First-principles data

We ran DFT-PBE on Nb2S2F (I4/mmm) and found that its formation energy from the elements is -1.4 eV atom⁻¹.